Simulation summary

At the PBEsol level, the (11$\bar{2}$0) face of Co4 Ni1 Pd2 in R3m, rhombohedral (5.1 Å film) shows a magnetization M of 1.2 μB/atom.

At the PBEsol level, Hg substituting for Au (site 2 of 2) in Ba6IrPtAu2 in R3 (12.5% Hg) shows a density of states within about 0.4 eV of the Fermi energy of 0.647 states/eV per atom.

According to LDA, Al at the Si position (site 3 of 4) in ordered Sn$_{0.0625}$Si$_{0.4375}$Ge$_{0.5}$ in P$\bar{4}$m2, tetragonal (1 in 14) (remark: doubtful: it includes the strain energy of another functional's geometry) has a substitutional energy of 0.2 eV.

According to PBEsol, Cl at the Mg position in magnesium dicarbide in P4$_{2}$/mnm, tetragonal (1 in 16) has a total magnetization of the cell of 1 Bohr magnetons and a largest single-site spin moment (m$_{max}$) of 0.285 Bohr magnetons.

At the BEEF-vdW level, Br at the O position in tetragonal rutile vanadium(IV) oxide (1 in 16) shows a density of states within about 0.4 eV of the Fermi energy of 0.416 states/eV per atom, a spin polarization near E$_{F}$ of 87.80 %, a total magnetization of the cell of 8.998 Bohr magnetons and a largest single-site spin moment (m$_{max}$) of 1.333 Bohr magnetons.

According to r²SCAN+D3(BJ)-ATM+SOC, the (100) face of ordered InP$_{0.25}$As$_{0.75}$ in Pmn2$_{1}$, orthorhombic (10.7 Å film) (remark: doubtful: it includes the strain energy of another functional's geometry) has an E$_{surf}$ of 0.7 J/m2.

At the HSE12 level, the (010) face of Ru3 Sc2 Si3 Ti1 in Amm2, orthorhombic (5.8 Å film) shows a theoretical VBM–CBM gap of 0.0 eV.

At the PET-MAD-S 1.6 (machine-learned potential) level, Ga at the B position in hexagonal magnesium diboride (1 in 48) shows a substitutional energy of 1.8 eV.

At the PBEsol level, the (100) face of Al1 Cu5 Ni2 Pt2 in C2, monoclinic (6.3 Å film) shows a work function φ of 5.1 eV.

According to PBEsol, the (010) face of Bi1 Ca1 Na3 Sb2 Sr2 in Amm2, orthorhombic (20.9 Å film) has an E$_{surf}$ of 0.6 J/m2.

According to vdW-DF3-opt1, a neutral Ge vacancy (site 7 of 7) in Ge5 Sn1 in Pmm2, orthorhombic (24-atom cell) has a density of states within about 0.4 eV of the Fermi energy of 0.290 states/eV per atom.

According to PBEsol, the (010) surface of SrCF in C2/m (4.1 Å film) has a theoretical VBM–CBM gap of 3.3 eV.

According to BEEF-vdW, Co3 Cu6 Ni4 Rh1 in Pm, monoclinic has a density of states within about 0.4 eV of the Fermi energy of 0.936 states/eV per atom, a spin polarization near E$_{F}$ of -55.21 % and a largest single-site spin moment (m$_{max}$) of 1.627 Bohr magnetons.

At the LDA level, a neutral Se vacancy (site 2 of 9) in Hf4TaSSe9 in P1 (30-atom cell) shows a density of states within about 0.4 eV of the Fermi energy of 0.328 states/eV per atom.

At the SOGGA level, a neutral Ag vacancy (site 1 of 7) in Ag14 Ga1 Sn1 in Amm2, orthorhombic (32-atom cell, from the pure elements) (remark: doubtful: it includes the strain energy of another functional's geometry) shows a formation enthalpy of 1.4 eV.

According to PET-MAD-S 1.6 (machine-learned potential), Ba2 Mg1 Sr8 in C2/m, monoclinic has an atomic volume of 54 A^3/atom.

According to LDA, Sr at the Ba position (9-fold site) in orthorhombic barium digermanide (1 in 16) (remark: doubtful: it includes the strain energy of another functional's geometry) has a substitutional energy of 0.1 eV.

At the HISS level, Bi at the Se position (site 1 of 4) in 6R-tantalum(IV) selenide (1 in 16) (remark: doubtful: the cells may differ in a second way, such as a distortion that only some of them made, so their differences needn't come from the stated change) shows a density of states within about 0.4 eV of the Fermi energy of 0.397 states/eV per atom.

At the HISS level, Y at the vanadium position in D022 vanadium trialuminide in I4/mmm, tetragonal (1 in 9) shows a density of states within about 0.4 eV of the Fermi energy of 0.185 states/eV per atom.

At the r2SCAN level, Ge at the Sb position in Cu1 Eu1 Sb1 in P6$_{3}$/mmc, hexagonal (1 in 8) (remark: doubtful) shows a density of states within about 0.4 eV of the Fermi energy of 2.380 states/eV per atom.

At the HSE06 level, the (110) surface of Sc5Sb4S in I4/mmm (8.6 Å film) (remark: doubtful: it includes the strain energy of another functional's geometry) shows an E$_{surf}$ of 0.5 J/m2.

At the mTASK level, La2 Pd2 Pt1 in Immm, orthorhombic shows a density of states within about 0.2 eV of the Fermi energy of 0.464 states/eV per atom.

According to AM05, a nanosheet of Pt3 S2 Se1 Te3 (remark: doubtful) has a valence band maximum below the vacuum level of 5.0 eV.

At the SevenNet-l3i5 (machine-learned potential) level, Au6 Ni1 Pd1 in I4/mmm, tetragonal shows a lowest optical phonon frequency at Γ (imaginary shown as negative) of 45.63 1/cm.

According to TM, Fe1 Ir3 in Pm$\bar{3}$m, cubic (remark: doubtful) has a largest single-site spin moment (m$_{max}$) of 2.732 Bohr magnetons.

According to PET-MAD-S 1.6 (machine-learned potential), Cl4 I2 Rb2 Te1 in I4/m, tetragonal has a c$_{44}$ of 4.68 GPa, a highest Γ-point phonon frequency of the simulation cell of 259.1 1/cm, a ν (Hill average) of 0.303, a longitudinal wave velocity of the polycrystalline aggregate of 2.069 km/s, a transverse sound velocity v$_{t}$ of the polycrystalline aggregate of 1.100 km/s and a θ$_{D}$ from the mean sound velocity of 110.6 K.

According to r2SCAN, a neutral C vacancy in C1 Ge5 Si2 in Cm, monoclinic (32-atom cell) has a density of states within about 0.4 eV of the Fermi energy of 0.149 states/eV per atom.

According to HSEsol, CdSnAs2 in P-4m2 has a theoretical maximum bandgap in the neighbourhood of the Fermi energy of 0.235 eV and a theoretical occupied-unoccupied gap of 0.235 eV. As measured, CdSnAs2 (chalcopyrite, I-42d) has a band gap of 0.26 eV (298 K).

According to PBEsol, the (311) surface of VCo3 in Pm-3m (6.3 Å film) (remark: doubtful) has a work function φ of 4.5 eV.

At the PET-OMat-S (machine-learned potential) level, As4 Si1 Sn1 Zn2 in P1, triclinic shows a VRH shear modulus G of 31.25 GPa, a VRH Young's modulus of 78.89 GPa, a highest Γ-point phonon frequency of the simulation cell of 377.4 1/cm, a ν (Hill average) of 0.262, a longitudinal wave velocity of the polycrystalline aggregate of 4.442 km/s and a transverse sound velocity v$_{t}$ of the polycrystalline aggregate of 2.522 km/s.

At the HSE06 level, La1 O1 P1 Ti1 in P4/nmm, tetragonal shows a density of states within about 0.4 eV of the Fermi energy of 0.337 states/eV per atom.

According to HSE06, cubic barium metastannate in Pm$\bar{3}$m, cubic has a theoretical maximum bandgap in the neighbourhood of the Fermi energy of 2.607 eV and a theoretical occupied-unoccupied gap of 2.607 eV. In experiments on BaSnO3 (Pm-3m), the band gap is 2.99 eV (cubic perovskite, single crystal, 298 K, indirect, melt-grown, undoped, optical absorption).